Simulation summary

Crystal; Symmetry; Case; Theory; Remark; Result
Si; -; Ge_Si–Zn_Si center, charge -2, atom: Zn with 3 Si at 2.33 to 2.34 Å and 1 Ge at 2.39 Å, part of the defect; r2SCAN ΔSCF; "such values missed their lab check, which had only other elements; one k-point can split like atoms by about 0.3 eV"; "Zn 2p binding energy minus that of zinc substituting for silicon in charge state -2 0.00 eV; initial-state contribution to the Zn 2p core-level shift relative to substitutional Zn on the Si site in charge state -2 -0.07 eV; core-hole screening contribution to the Zn 2p binding-energy shift with respect to substitutional Zn_Si with charge -2 0.07 eV"
β-Ga₂O₃; -; V_Ga defect, Ga site with O coordination number 4 and average bond distance 1.84 Å, supercell moment 2 μB for charge -1, 1 μB for charge -2, metastable atomic arrangement for charge -1; r²SCAN; "one charge is never the lowest (negative U); the host also self-traps holes; such energies were too low in their lab check"; vertical optical ionization energy, hole to the valence band, initial charge state -1 1.73 eV
NH₂/NH-terminated β-Si₃N₄(0001) (6.0 NH₂ nm⁻², 6.0 NH nm⁻²); -; "band of the N-H stretch of hydrogen-bonded NH bonded to two Si (mixed with the antisymmetric C-H stretch of CH2 bonded to C and Si; the lower in wavenumber of 2 such; 2 modes per cell) at the reacting site after the step N-H* + Si(nPr)Cl3 → N-Si(nPr)Cl2* + HCl, cell covering 1.5 square nanometres"; PBEsol; "such values missed their lab check in r2SCAN+rVV10; the product may have lower forms"; harmonic band position averaged over modes with intensities as weights 2890 cm⁻¹
Gd:HfO₂ in the antipolar Pbca phase, 6.25 cation% Gd, with compensating V_O on 1.56% of O sites; -; stress-free, Hf₃₀Gd₂O₆₃ SQS supercell, one configuration; HSE06 on r2SCAN+rVV10 geometries; "not checked against measurements; 4f levels left out"; "highest occupied state relative to that of the ferroelectric Pca2_1 phase (anion alignment) -0.12 eV; lowest unoccupied level relative to that of the polar Pca21 phase, aligned at the anions 0.54 eV"
bixbyite Dy₂O₃; -; Taᵢ defect; HSE06; -; "nearest-neighbor Ta-O distance (charge state +5) 1.97 Å; nearest-neighbor Ta-O distance (charge state +4) 2.03 Å; nearest-neighbor Ta-O distance (charge state +3) 2.11 Å; nearest-neighbor Ta-O distance (charge state +2) 2.20 Å; nearest-neighbor Ta-O distance (charge state +1) 2.24 Å; nearest-neighbor Ta-O distance (charge state 0) 2.27 Å"
an isolated pair of neutral Cr and Sn atoms; -; lowest electronic state found, spin-unrestricted; scalar-relativistic Hartree-Fock; unlike r2SCAN's; number of excess majority-spin electrons at a distance of 2.4 Å 8
heavily boron-doped 3C-SiC (F-43m, doping concentration 1.8×10²¹ cm⁻³, 3.7% Si-site substitution); -; periodic charge-neutral doping, pristine r2SCAN lattice constants, SOC not included; LAK on r2SCAN geometries; not checked against measurements; free-hole-to-acceptor ratio p/N_A 1
wurtzite AlN with Sc on 16.7% of the cation sites; -; stress-free, one quasi-random Al40Sc8N48 cell; HSE06; -; "lattice constant a 3.182 Å; lattice parameter c 4.993 Å"
low-density amorphous InGaZnO₄ (5.24 g/cm³); -; O atom (bonded to 1 In, 1 Ga and 1 Zn at 1.82 to 2.11 Å) (the higher in coupling of 2 such), quenched structure 1, no defects; r²SCAN; "such values missed their lab check; a learned potential made the glass"; "C_Q (e²qQ/h) of ¹⁷O 4.73 MHz; asymmetry parameter of the nuclear quadrupole interaction 0.17"
AlH₃Cl on the Al/Ni-terminated (110) surface of NiAl; -; -; rev-vdW-DF2; -; "minimum adsorbate–surface Al–Ni distance 2.43 Å; shortest Al(adsorbate)–Al(surface) bond length 2.66 Å; minimum adsorbate–surface H–Ni distance 1.54 Å; minimum adsorbate–surface H–Al distance 1.77 Å; r(Al–Cl) within the adsorbate 2.11 Å; maximum Al-H bond length within the adsorbate 1.88 Å"
the reaction CoCp(CO)2* → Co(cyclo[CCHCHCHCH])(CO)2* + H* on Si-terminated CoSi2(111) precovered with 1.3 Co(Cp) per nm²; -; 1.49 nm² cell; r2SCAN+rVV10//rev-vdW-DF2; "the same calculation in rev-vdW-DF2 missed its lab check on clean surfaces' barriers; an adsorbed state may be short-lived"; intrinsic activation energy of the surface step, from the adsorbed reactant 0.76 eV
a-HfO₂ (6.7 OH/nm²); -; "reaction Ru(tmm)(CO)3 → Ru(tmm)(CO)2* + CO (Ru(tmm)(CO)3 = tricarbonyl(trimethylenemethane)ruthenium) at a full inhibitor layer of trimethoxy(propyl)silane (bound by Si(nPr)(OMe)3 + H* → SiC5H13O2* + CH4O; 2.5 per nm²), cell footprint 1.19 nm²"; rev-vdW-DF2//r2SCAN+rVV10; "not checked against measurements; from a constrained structure, not a true saddle; one patch of a glass that a learned potential made"; "E_TS relative to the separated reactants 4.78 eV; barrier height measured from the adsorbed state 5.21 eV; inhibitor-induced shift in transition-state energy (inhibited minus uninhibited surface, each at its best site) 3.88 eV"
three-pulse thermal ALD process for NbSi₂ with NbI₅ first, SiCl₄ second and H₂ third on Si-terminated NbSi₂(101̄2); -; doses: 10 Pa for 2 s then 100 Pa for 10 s then 100 Pa for 10 s, with 5 s purges; a mean-field microkinetic model on optB88-vdW//rev-vdW-DF2 (worse than guessing on published processes); "this model missed its lab check; saturation is unsure, as dense layers rebuild the surface; etching; that may be false, as this functional puts deposition too far uphill; the amount may depend on the film's assumed reach"; "net Nb loading per cycle at T = 300 °C -5.0 atoms/nm²; net Si loading per cycle at T = 300 °C -10 atoms/nm²; net Nb loading per cycle at T = 400 °C -5.0 atoms/nm²; net Si loading per cycle at T = 400 °C -10 atoms/nm²"
interstitial H in a stack of amorphous HfO₂ sandwiched between TiN(001) electrodes; -; depth in electrode 3.2 Å (from interface 1), sheet density 8.6×10¹³ cm⁻²; HSE06; one site in one model; net Bader charge of the H atom -0.40 e
amorphous indium zinc oxide with an atomic In:Zn ratio of 1:2; -; "O atom (bonded to 4 Zn; 3.59 Å from the defect) at an O vacancy holding one H (charge -1; as H on metal; the missing O was bonded to 1 In and 3 Zn; nearest metals In at 1.9 Å, Zn at 1.9 Å, Zn at 2.3 Å, Zn at 2.4 Å and Zn at 3.6 Å)"; HSE06 on r2SCAN geometries; "such values missed their lab check; a learned potential made the glass; it may ionize in a larger cell; metals trap two of the electrons, and in HSE06 such forms are almost never as stable as charge +1"; C_Q (e²qQ/h) of ¹⁷O 2.24 MHz
polar orthorhombic (Pca21) HfO₂ with Ce on 6.25% of the cation sites; -; epitaxially strained to the (111) plane of the polar phase at +1% biaxial strain, in its own lowest-energy orientation, single Hf₃₀Ce₂O₆₄ SQS; LDA; not checked against measurements; "minimum pseudocubic lattice parameter 5.030 Å; intermediate axis length of the pseudocubic unit cell 5.046 Å; length of the longest pseudocubic cell edge 5.220 Å"
thermal ALD of Al3Sc on Al/Sc-terminated Al3Sc(111) from ScCp2Cl, then Al(CH3CH(CH2)CH3)3; -; doses: 10 Pa for 2 s then 100 Pa for 10 s, with 5 s purges; a mean-field microkinetic model on RPBE//rev-vdW-DF2 (worse than guessing on published processes); "this model missed its lab check; the model has no sink for the precursor's carbon, so any that stays limits growth; no growth of Al3Sc; that may be false, as this functional puts deposition too far uphill"; "net Al loading per cycle at T = 100 °C 0.00 atoms/nm²; net Sc loading per cycle at T = 100 °C 0.00 atoms/nm²; net Al loading per cycle at T = 200 °C 0.00 atoms/nm²; net Sc loading per cycle at T = 200 °C 0.00 atoms/nm²; net Al loading per cycle at T = 300 °C 0.00 atoms/nm²; net Sc loading per cycle at T = 300 °C 0.00 atoms/nm²"
NH₂NH(ads) → NHNH(ads) + H(ads) on the Mo(111) surface; -; -; RPBE//rev-vdW-DF2; -; intrinsic activation energy of the surface step, from the adsorbed reactant 0.89 eV
bare (0001) surface of α-Al₂O₃; -; ordered monolayer of the thiol C12H23F3S (R-SH → RS* + H*, R = 12,12,12-trifluorododecyl, H* on a surface anion); BEEF-vdW on rev-vdW-DF2 geometries; "this kind of calculation missed its lab check; at one density or more, includes a rearrangement of the surface; at one density or more, a surface atom has sunk, which raises the work function, and another form may be as low"; optimal packing density among 2.56, 3.41 and 3.83 (lowest energy per molecule) 3.41 molecules/nm²
Mo₂C; Pbcn; Cu_Mo defect, chemical potentials bounded by the elemental phases or spontaneous vacancy formation, competing compounds not considered; optB86b-vdW on r2SCAN geometries; not checked against measurements; "dissolution energy of Cu from bulk Cu (Mo-rich) 1.74 eV; dissolution energy of Cu from bulk Cu (C-rich) 1.46 eV"
anatase TiO2 with 1 B for Ti and 1 F for O in 8 formula units; -; lowest arrangement found, stress-free; HSE06 on r2SCAN+rVV10 geometries; "the same calculation in r2SCAN+rVV10 missed its lab check; these methods wrongly put other TiO2 phases below rutile"; relative energy (rutile = 0) -27.5 meV per formula unit
a single Cu adatom on Cu(100) with a quarter monolayer of O; -; -; transition-state theory on r2SCAN+rVV10; "not checked against measurements; the added element's arrangement is assumed"; "hopping rate per path in the easiest direction at 25 °C 0.32 s⁻¹; hopping rate per path in the easiest direction at 100 °C 140 s⁻¹; hopping rate per path in the easiest direction at 250 °C 140000 s⁻¹; hopping rate per path in the easiest direction at 400 °C 6.4e+06 s⁻¹"
pair of neutral Mg and Nb atoms in vacuum; -; lowest state found, referenced to the free atoms; scalar-relativistic CCSD(T); not checked against measurements; "interaction energy at a separation of 1.5 Å 13.99 eV; interaction energy at a separation of 1.6 Å 9.874 eV; interaction energy at a separation of 1.8 Å 4.792 eV; interaction energy at a separation of 2 Å 2.095 eV; interaction energy at a separation of 2.2 Å 0.716 eV; interaction energy at a separation of 2.4 Å 0.019 eV"
reaction Ti(CH3CH(CH3)O)4* + H* → Ti(CH3CH(CH3)O)3* + CH3CH(CH3)OH* on Al-terminated γ-TiAl(110); -; -; harmonic transition-state theory on r2SCAN+rVV10//rev-vdW-DF2; "the same calculation in rev-vdW-DF2 missed its lab check on barriers; the slab's lower magnetic state isn't used"; "log10 of the site-normalized forward rate constant in s⁻¹ at unit coverages, 200 °C -8.9; log10 of the site-normalized forward rate constant in s⁻¹ at unit coverages, 300 °C -4.7; log10 of the site-normalized forward rate constant in s⁻¹ at unit coverages, 400 °C -1.7; log10 of the reverse rate coefficient in s⁻¹ per surface site at 300 °C, for unit coverages of the reacting species 6.3"
NH₂-covered Co/Si-terminated CoSi(100); -; 1.17 nm² of surface per periodic cell; rev-vdW-DF2; -; "work function at a coverage of 6.8 per nm² 2.88 eV; layer-averaged Bader charge of the adsorbates at a surface density of 6.8 nm⁻² -0.66 e"
elementary step SiF₃I* → SiF₃* + I* on Si-terminated MoSi₂(101̄1) (hexagonal phase); -; -; rev-vdW-DF2; "not checked against measurements; the surface itself rearranges"; ΔE_rxn (species adsorbed separately) -1.21 eV
gas-phase reaction InCl2(OtBu) → InCl2 + OtBu; -; -; ωB97M-V//PBE0-D3(BJ) in PySCF; not checked against measurements; bond strength as the dissociation enthalpy at T = 298 K 292.6 kJ/mol
Si2CN4; Aea2; interstitial Al, with chemical potentials relative to the elements of -3.26 eV for Al; r2SCAN with HSE06 band edges; "a lower state may be missing; the host itself is unstable; the chemical potentials are unsure; an unsure finite-size correction; not checked against measurements"; "ΔE_f(q = +3) with the Fermi energy at the VBM -1.10 eV; ΔE_f(q = +2) with the Fermi energy at the VBM 0.84 eV; ΔE_f(q = -3) with the Fermi energy at the VBM 18.06 eV; ΔE_f(q = -4) with the Fermi energy at the VBM 23.70 eV"
CF₄ on bare C54-phase TiSi₂(001); -; intact molecule, surface coverage 0.64 nm^-2; rev-vdW-DF2; "not checked against measurements; the thin slab distorts; the surface is metastable, as it has a lower form"; energy of adsorption, negative when adsorption is favorable -0.23 eV
Sb substituting for one Pd atom in the first layer of the Pd(100) surface; -; -; rev-vdW-DF2; this method missed its lab check on pure metals; "substitution energy of Sb for Pd (Sb referenced to gas-phase SbH₃ minus 3/2 H₂, Pd to solid Pd) -4.08 eV; segregation energy relative to the equivalent site 3.9 Å below the surface (negative if this site is favored) -0.61 eV"
AlN(101̄0) fully covered by NH₂ on the top Al sites and H on the top N sites, one per site; -; "reaction N-AlMe2* + NH3 → N-AlMe(NH2)* + CH4 (co-reactant's ligand exchange; following N-H* + AlMe3 → N-AlMe2* + CH4; the grafted Al is bonded to one N and one NH2 of the surface), cell cross-section 0.93 nm² parallel to the surface"; ωB97M-V//r2SCAN+rVV10; not checked against measurements; "adsorption energy of the reactant before it reacts (negative values mean binding) -0.38 eV; net reaction energy including product desorption, from separated reactants to separated products -0.43 eV; reaction energy from separated reactants to separated products, best site found -1.10 eV; ΔE_rxn from the separated reactants to the adsorbed products, prior to desorption -0.65 eV; desorption energy of the gas-phase product 0.23 eV"
B2 MgAu; Pm-3m; -; r²SCAN; not checked against measurements; "dimensionless electron–phonon coupling λ_el-ph 0.393; transport EPC constant λ_tr 0.430; ω_ln (log-averaged phonon frequency) 8.11 meV"